Calculated properties

## Al1 Ge1 P1 (No. 160)
DFT (PBEsol) results
volume per atom: 21.3 Å³/atom

## Hf4 In1 (No. 71)
DFT (PBEsol) results
N(E) within ~0.4 eV of EF: 1.035 states/eV per atom
maximum phonon frequency at Γ (simulation cell): 154.7 cm-1